Simulation summary

Compound  Space group  System  Theory  Remark  Formation enthalpy [eV per atom]  lab value
Gd2O3  Ia-3  -  DFT-PBEsol  -  -3.54  formation enthalpy -1820 kJ/mol
zinc-blende gallium(III) arsenide  -  -  revPBE  doubtful: it includes the strain energy of another functional's geometry  -0.35  formation enthalpy -74.1 kJ/mol (zincblende, 298.15 K)
Ge3Si2  Cm  -  PET-OMat-S (machine-learned potential)  -  0.02  -
monoclinic InGaO3  C2/m  -  DFT (LDA)  doubtful: it includes the strain energy of another functional's geometry  -2.04  -
orthorhombic Ag3PS4 (silver tetrathiophosphate)  Pmn21, no. 31  -  DFT-PBE  doubtful: it includes the strain energy of another functional's geometry  -0.19  -
monoclinic ZrTaVSi6  P2, no. 3  -  DFT-r2SCAN  -  -0.43  -
monoclinic HfVS4  P2/c, no. 13  isolated sheet, 1L  PBE+D3(BJ)  -  -1.16  -
rhombohedral ordered Na0.5Li0.5Ta0.25Nb0.75O3  R3, no. 146  -  MACE-MPA-0 (machine-learned potential)  -  -2.66  -
rhombohedral ordered Mg3P1.5As0.5  R-3m, no. 166  -  DFT-PBE  doubtful: it includes the strain energy of another functional's geometry  -0.44  -
alpha-titanium(III) chloride  -  -  DFT (LDA)  doubtful: it includes the strain energy of another functional's geometry  -1.82  formation enthalpy -172.5 kcal/mol (BiI3 type, 298 K)
orthorhombic HfPdSi  Pnma, no. 62  -  DFT-PBEsol  doubtful: it includes the strain energy of another functional's geometry  -1.02  -
trigonal W2MoO9  P-3m1, no. 164  -  optB88-vdW  -  -2.29  -
monoclinic Bi3SbSeTe5  Cm, no. 8  -  r2SCAN+D3(BJ)  doubtful: it includes the strain energy of another functional's geometry  -0.24  -
rhombohedral Y3LuO6  R3, no. 146  -  MACE-MPA-0+D3(BJ) (machine-learned potential)  -  -3.79  -
trigonal LiNiOS  P3m1, no. 156  -  DFT-PBEsol  -  -0.92  -
schiavinatoite (BNbO4)  -  -  DFT-PBE  doubtful: it includes the strain energy of another functional's geometry  -2.50  -
hexagonal Lu3Sc5Te  P-62m, no. 189  -  DFT-PBEsol  doubtful: it includes the strain energy of another functional's geometry  -0.28  -
beta-Ga2O3  C2/m  -  RPBE  doubtful: it includes the strain energy of another functional's geometry  -1.61  formation enthalpy -1080 kJ/mol (298 K)
chalcopyrite lithium gallium telluride  I-42d, no. 122  -  DFT (LDA)  doubtful: it includes the strain energy of another functional's geometry  -0.59  -
cubic NiCu2  Fm-3m, no. 225  -  DFT (LDA)  doubtful: it includes the strain energy of another functional's geometry  0.56  -
tetragonal ordered Zr0.2Ti0.8N  I4/mmm, no. 139  -  DFT (LDA)  -  -2.14  -
wurtzite cadmium(II) oxide  -  -  MACE-MPA-0+D3(BJ) (machine-learned potential)  -  -1.15  CdO (monteponite, Fm-3m): formation enthalpy -258.2 kJ/mol
orthorhombic W2MoSi6  C222, no. 21  -  DFT (LDA)  doubtful: it includes the strain energy of another functional's geometry  -0.43  -
rhombohedral Al4C2Si  R-3m, no. 166  -  DFT-PBE  -  0.00  -
monoclinic CoIrPt4Ni2Si8  Cm, no. 8  -  PW91  doubtful: it includes the strain energy of another functional's geometry  -0.59  -
W3Mo2Si10  C2/m  -  PET-MAD-S 1.6 (machine-learned potential)  -  -0.37  -
hexagonal NbSe2 (niobium diselenide)  P63/mmc, no. 194  isolated sheet, 1L  DFT (LDA)  -  -0.83  -
Sn2Ge4Te3Se3  Cm  -  SevenNet-l3i5 (machine-learned potential)  -  -0.22  -
γ-molybdenum monocarbide  P-6m2, no. 187  -  PET-MAD-S 1.6 (machine-learned potential)  -  -0.20  formation enthalpy -8.4 kJ/mol (simple hexagonal, 298 K)
monoclinic Si2GeN4  P21/m, no. 11  -  DFT-PBEsol  doubtful  -0.90  -
monoclinic BaS2 (barium disulfide)  C2/c, no. 15  -  DFT-PBE  -  -1.44  -
rhombohedral RbAsF6 (rubidium hexafluoroarsenate)  R-3, no. 148  -  PET-MAD-S 1.6+D3(BJ) (machine-learned potential)  -  -2.70  -